Calculated properties

When the gas-phase reaction CH3CHO → CH3 + HCO is calculated with ωB97M-V//PBE0-D3(BJ) in PySCF, the ΔH_rxn at 298 K is 356.3 kJ mol⁻¹.
We ran HSE06 hybrid DFT on a Sc vacancy defect adjacent to an interstitial H atom (Vac_Sc–Hᵢ) in cubic scandium oxide (lowest formation energy configuration for each q) (remark: the pair may not be bound; not checked against measurements) and found that its change in defect formation energy at -1.5% volumetric strain under hydrostatic deformation, charge state -4, Fermi level at the VBM is 278 meV, its change in defect formation energy at +1.5% volumetric strain under hydrostatic deformation, charge state -4, Fermi level at the VBM is -288 meV, its E_f(ε) − E_f(0) for charge state q = -4 with E_F at the VBM, biaxial strain ε = -2% in the (001) plane, most favorable orientation is 107 meV, its E_f(ε) − E_f(0) for charge state q = -4 with E_F at the VBM, biaxial strain ε = +2% in the (001) plane, most favorable orientation is -833 meV, its formation energy at -1% strain under [110] uniaxial stress relative to the unstrained crystal, charge state -4, energetically most favourable orientation, Fermi level at the valence band maximum is -12 meV and its formation energy at +1% strain under [110] uniaxial stress relative to the unstrained crystal, charge state -4, energetically most favourable orientation, Fermi level at the valence band maximum is -184 meV.
When the gas-phase reaction CHCCHCHCHO → CHCHCCH + HCO is calculated with r2SCAN+rVV10//PBE0-D3(BJ) (remark: not checked against measurements), the ΔH_rxn at 298 K is 399.1 kJ mol⁻¹.
We ran transition-state theory with Eckart tunneling on PW6B95-D3(BJ)//ωB97X-D3(BJ) on gas-phase HCl activation by RhH(CO)₃ through oxidative addition to yield RhH₂Cl(CO)₃ (remark: the same calculation in ωB97M-V missed its lab check on rates; may be far slower at low pressure) and found that its log10 of the high-pressure-limit rate constant (cm³ molecule⁻¹ s⁻¹) at 100 °C is -20.9, its log10 of the high-pressure-limit rate constant (cm³ molecule⁻¹ s⁻¹) at 200 °C is -19.2, its log10 of the high-pressure-limit rate constant (cm³ molecule⁻¹ s⁻¹) at 300 °C is -18.1 and its log10 of the high-pressure-limit rate constant (cm³ molecule⁻¹ s⁻¹) at 400 °C is -17.3.
When the band of the torsion of OH bonded to Hf (mixed with the Hf-O stretch of OH bonded to Hf; one mode per cell) at the reacting site before the step O-H* + SiMe3(NMe2) → O-SiMe3* + HNMe2 on hydroxylated monoclinic HfO2(-111), with 2.3 terminal OH and 2.3 bridging OH per nm² (1.3 nm² cell) is calculated with r2SCAN+rVV10 (remark: such values missed their lab check in r2SCAN+rVV10), the ω_harm is 534 cm⁻¹.
We ran LAK on r2SCAN geometries on an In atom (bonded to 6 O; to 5 O without the defect; 3.97 Å from the defect) at an O vacancy (charge +2; the missing O was bonded to 1 In, 2 Ga and 1 Zn; nearest metals Zn at 2.0 Å, In at 2.1 Å, Ga at 2.2 Å, Ga at 2.3 Å and In at 3.7 Å) in amorphous In-Ga-Zn-O (In:Ga:Zn = 3:1:2) (remark: such values missed their lab check, which had only other elements; a learned potential made the glass; includes a lasting rearrangement of the glass) and found that its ¹¹⁵In quadrupole coupling C_Q (eQV_zz/h) is -411 MHz.
We ran harmonic transition-state theory on RPBE//rev-vdW-DF2 on the reaction cod* + O* → cyclo[CCH2CH2CHCHCH2CH2CH]* + OH* on Rh(211) (cod: 1,5-cyclooctadiene) and found that its log10 k_fwd (s⁻¹ per site, unit coverages) at 200 °C is -1.0, its log10 k_fwd (s⁻¹ per site, unit coverages) at 300 °C is 1.4, its log10 k_fwd (s⁻¹ per site, unit coverages) at 400 °C is 3.1 and its log10 of the reverse rate constant in s⁻¹ at 300 °C, per site at unit coverages is -0.1.
We ran r2SCAN-D4//PBE0-D3(BJ) on the gas-phase reaction Ti(CH3)Cl3 → Ti(CH3)Cl2 + Cl (remark: not checked against measurements) and found that its ΔH_rxn at 298 K is 437.3 kJ mol⁻¹.
We ran HISS on an In dangling bond (backed by two P and one O) with added H near the interface of Al2O3 on In-terminated InP(001) (0.4 Å from interface 1 into the InP, whose upper (001) face is cation-terminated and abuts Al₂O₃) (remark: one site in one model; includes a wider rearrangement of the stack; a lower structure may be missing; not checked against measurements) and found that its E_bind(H) (relative to the isolated atom, ε_F at the VBM of InP, positive if exothermic) is 1.36 eV and its energy gain on capture of a neutral H atom from vacuum (Fermi level at the centre of the InP gap, positive if exothermic) is 2.21 eV.
We ran r2SCAN ΔSCF on F substituting for O (F_O) in zircon (ZrSiO₄) (charge +1, atom: Si with 3 O at 1.59 Å and 1 F at 1.68 Å, 1.7 Å from the defect) (remark: such values missed their lab check; the frozen core may make Si's shifts 10 to 20% too large) and found that its Si 2p core-level shift relative to the perfect crystal is 1.25 eV, its Si 2p BE shift due to initial-state effects, relative to the perfect lattice is 1.12 eV and its core-hole screening component of the silicon 2p XPS chemical shift vs. the defect-free crystal is 0.13 eV.
When Co lattice-matched in-plane to an V(100) substrate (3 atomic layers) is calculated with r2SCAN+rVV10 (remark: the slab's magnetism may be an artefact), the work function Φ is 4.52 eV, the nearest-neighbor distance from the first layer to substrate V is 2.52 Å, the Bader charge per atom in the first layer is -0.49 e, the absolute value of the Hirshfeld-projected spin moment per atom, top layer is 2.13 Bohr magnetons and the top-layer ε_d relative to E_F is -2.04 eV.
We ran GGA-PBEsol on tetragonal (P42/nmc) ZrO2 with La on 12.5% of the cation sites and compensating vacancies on 3.12% of the O sites, with the dopants filling adjacent cation planes in turn, normal to the polar phase's a axis (stress-free, Zr28La4O62 cell) (remark: the same calculation in r2SCAN+rVV10 missed its lab check; the tetragonal cell is distorted, and is tetragonal only on average; the cell is held, and may deform if free; functionals disagree widely) and found that its mean static dielectric constant at fixed strain is 66.2, its minimum principal value of the static relative permittivity tensor at fixed strain is 34.3, its median principal value of the static relative permittivity tensor, constant strain is 39.4 and its ε_max^S (static, largest principal value) is 124.8.
We ran PBE0-D4//rev-vdW-DF2 on solid Zr(C8H16NO)4 (C8H16NO has SMILES CC(C)N=C([O-])C(C)(C)C) (molecular crystal, space group Cc, 2 formula units per primitive cell) (remark: the same calculation in rev-vdW-DF2 missed its lab check on differences between like compounds) and found that its vibrationless sublimation energy Δ_subE at 0 K is 127.7 kJ mol⁻¹, its ΔH_sub(298 K) is 124.3 kJ mol⁻¹ and its D4 dispersion contribution to the static sublimation energy is 157.6 kJ mol⁻¹.
We ran r2SCAN meta-GGA on an O atom (neighbours Ga at 1.87 Å (which has 5 O), Ga at 1.92 Å (3 O), Zn at 1.93 Å (4 O); 3.07 Å from the defect) at an O vacancy (charge 0; the missing O was bonded to 3 Ga; nearest metals Ga at 1.6 Å, Ga at 1.7 Å, Ga at 2.4 Å, Ga at 2.8 Å and Zn at 3.1 Å) in a-GaZnO (Ga:Zn = 2:1) (remark: such values missed their lab check; a learned potential made the glass; includes a lasting rearrangement of the glass) and found that its ¹⁷O quadrupole coupling C_Q (eQV_zz/h) is 4.94 MHz and its quadrupolar asymmetry is 0.58.
We ran rev-vdW-DF2 on H abstraction from CH₃OH* by Me-amd* yielding CH₃O* and HMe-amd* on the (101̄1) surface of ruthenium (HMe-amd: N,N'-dimethylacetamidine, Me-amd: N,N'-dimethylacetamidinate) (remark: not checked against measurements) and found that its reaction energy at infinite separation of the adsorbed species is -0.47 eV.
When a Si dangling bond (backed by three Si, a model of the Pb1 centre) near the interface of SiO₂ on Si(001), model 3 (located in Si, interface 1 at a distance of 1.1 Å) is calculated with TASK (remark: one site in one model; the same calculation in HSE06 failed its lab check), the effective U for charge state 0 is 1.09 eV.
When H interstitial in amorphous In-Ga-Zn-O (In:Ga:Zn = 3:2:1) (174-atom supercell, sample 4) is calculated with HSE06 (relaxed in HSE06) + transition-state theory with r2SCAN prefactors (remark: a learned potential made the glass; the activation energy is too high, to judge by measurements), the activation energy E_a for diffusion of the defect with charge +1 between 100 and 400 °C is 1.14 eV and the base-10 logarithm of the diffusivity prefactor D_0 in cm²/s in the +1 charge state, 100–400 °C is -2.2.
When a Zn atom (bonded to 3 O at 1.87 to 2.04 Å) in low-density non-crystalline InGaZnO₄ (mass density 5.53 g/cm³) (no defects, quench #8) is calculated with r2SCAN with semicore states (remark: such values missed their lab check; a learned potential made the glass; the sign means little, as η is near 1), the zinc-67 quadrupolar coupling C_Q is 48.0 MHz.
We ran harmonic transition-state theory on optB88-vdW//rev-vdW-DF2 on the splitting of surface-bound SiF₃N(CH₃)₂ into surface-bound SiF₂N(CH₃)₂ and one fluorine adatom on the molybdenum/silicon-terminated (110) face of tetragonal MoSi₂ (remark: the same calculation in rev-vdW-DF2 missed its lab check on barriers; DFT didn't follow the whole path) and found that its log10(k_1/s⁻¹), forward step, T = 200 °C is 7.6, its log10(k_1/s⁻¹), forward step, T = 300 °C is 8.3, its log10(k_1/s⁻¹), forward step, T = 400 °C is 8.9, its log10 of the reverse rate constant in s⁻¹ at 300 °C, per site at unit coverages is 3.7 and its reactive sticking coefficient at 300 °C (log10) is -3.3.
When CH3CH(CH3)NCH2 adsorbed on Al/Ni-terminated NiAl(110) is calculated with rev-vdW-DF2 (remark: this method missed its lab check), the chemisorption or physisorption energy (negative if bound) is -1.23 eV and the formation energy referenced to gas-phase CH₄, NH₃ and H₂ is 2.94 eV.
We ran rev-vdW-DF2 on AlBr₂Cl on Al-terminated Al₃Ta(110) (remark: this method missed its lab check) and found that its chemisorption or physisorption energy (negative if bound) is -2.41 eV and its formation energy w.r.t. Al(s) + HBr(g) + HCl(g) + H₂(g) is -5.40 eV.
We ran transition-state theory on optB88-vdW//r2SCAN+rVV10 on MoOCl4 adsorbed on a full inhibitor layer of pyridine (bound by pyridine → C5H4N* + ½ H2; 4.7 per nm²) on clean W(110) surface (A = 1.48 nm² per cell) (remark: not checked against measurements; each molecule is taken to wait as the bound ion; the adsorbed precursor is ionized, so this holds only at about one per cell; with estimated vibrations) and found that its activation energy for molecular desorption from the Arrhenius equation at 400 °C is 2.28 eV, its log10[k_des,mol (s⁻¹)] at 250 °C is -5.4, its log10[k_des,mol (s⁻¹)] at 400 °C is -0.5 and its log10[k_des,mol (s⁻¹)] at 550 °C is 2.6.
When vacant O site in amorphous Ga–Zn oxide (Ga:Zn = 1:5) (averaged across sites) is calculated with HSE06 (relaxed in HSE06) + transition-state theory with r2SCAN prefactors (remark: a learned potential made the glass; not checked against measurements), the base-10 logarithm of the transition-state-theory rate (per second) for the lowest-barrier vacancy hop, q = +2, 100 °C is 2.4, the base-10 logarithm of the transition-state-theory rate (per second) for the lowest-barrier vacancy hop, q = +2, 250 °C is 5.5 and the base-10 logarithm of the transition-state-theory rate (per second) for the lowest-barrier vacancy hop, q = +2, 400 °C is 7.2.
When C2 adsorbed on Co(0001) is calculated with rev-vdW-DF2 (remark: this method missed its lab check), the ΔE_form (ref. CH₄(g) and H₂(g)) is 3.39 eV.
We ran HISS on vacant O site in amorphous In–Zn oxide (In:Zn = 1:2) (156-atom supercell, sample 3) (remark: a learned potential made the glass; not checked against measurements) and found that its E_m (long-range, from the deepest site), q = +2 is 1.51 eV.
When gaseous RuEt (name: ethylruthenium) is calculated with PBE0-D3(BJ)//ωB97X-D3(BJ) (remark: not checked against measurements), the vertical detachment energy (VDE) of the anion is 0.60 eV.
When an O atom (bonded to 2 In and 2 Ga at 1.92 to 2.15 Å) in amorphous In-Ga-Zn oxide (In:Ga:Zn = 1:4:1) (defect-free, quenched sample 1) is calculated with r2SCAN meta-GGA (remark: such values missed their lab check; a learned potential made the glass), the ¹⁷O quadrupole coupling C_Q (eQV_zz/h) is 2.33 MHz and the quadrupolar asymmetry is 0.74.
We ran transition-state theory on ωB97M-V//r2SCAN+rVV10 on the reaction SiCl2(g) + Cl* → SiCl3* (insertion in a surface bond) at a surface Ge atom on Ge(110) surface covered with adsorbed chlorine (A = 1.36 nm² per surface cell) (remark: not checked against measurements; includes the strain of a crowded layer) and found that its lg(r/s⁻¹) per free surface site, gas → TS, 1 Torr, 300 °C is -2.2, its lg(r/s⁻¹) per free surface site, gas → TS, 1 Torr, 400 °C is -1.7, its lg(r/s⁻¹) per free surface site, gas → TS, 1 Torr, 500 °C is -1.3, its log10 of the rate constant in s⁻¹ from the adsorbed state at 300 °C is 5.2, its log10 of the rate constant in s⁻¹ from the adsorbed state at 400 °C is 6.1 and its log10 of the rate constant in s⁻¹ from the adsorbed state at 500 °C is 6.8.
When As substituting for Si at the coincidence interface of Si-terminated CoSi2(111) with two sheets of graphene (a single solute atom per 1.10 nm², 3:7 in-plane cell ratio, misoriented by 10.9°, graphene strained 0.1%/0.1%) is calculated with r2SCAN+rVV10 (remark: not checked against measurements; an idealized interface, with no sites tried inside the graphene), the energy of the solute at its most stable segregation site minus that on a substitutional site in bulk CoSi₂ is -1.38 eV.
We ran transition-state theory on rev-vdW-DF2//r2SCAN+rVV10 on the reaction Hf(NMe2)4 → Hf(NMe2)3* + NMe2* (Hf(NMe2)4 = tetrakis(dimethylamido)hafnium) at a full inhibitor layer of diethyl sulfide (bound by Et2S → C4H9S* + ½ H2; 2.7 per nm²), less one molecule per cell, on bare Cu(111) (1.48 nm² cell, gas at 10 Pa) (remark: not checked against measurements; an unconfirmed saddle; the inhibitors move aside, over an unknown barrier; the product can fall back, so it assumes a further step that takes 1 s; with estimated vibrations) and found that its log10(net TOF / s⁻¹) at 150 °C, without competing reactions is -22.4, its log10(net TOF / s⁻¹) at 250 °C, without competing reactions is -21.6 and its log10(net TOF / s⁻¹) at 350 °C, without competing reactions is -21.1.
We ran r2SCAN meta-GGA on the tetragonal polymorph of HfO₂ (P42/nmc) with cerium replacing 9.38% of the host cations (fully relaxed Hf₂₉Ce₃O₆₄ supercell, one special quasi-random structure) and found that its shortest pseudocubic lattice parameter is 5.095 Å, its intermediate pseudocubic lattice constant is 5.099 Å and its max(a_pc, b_pc, c_pc) is 5.225 Å.
When the dissociation of adsorbed CH₃C(CH₃)NH into adsorbed CH₃C(CH₃)N and H on the Co/Si-terminated CoSi(100) surface is calculated with harmonic transition-state theory on RPBE//rev-vdW-DF2, the log10(k_1/s⁻¹), forward step, T = 200 °C is 5.0, the log10(k_1/s⁻¹), forward step, T = 300 °C is 6.7, the log10(k_1/s⁻¹), forward step, T = 400 °C is 7.9, the log10 of the reverse rate constant in s⁻¹ at 300 °C, per site at unit coverages is 3.3 and the reactive sticking coefficient at 300 °C (log10) is -6.9.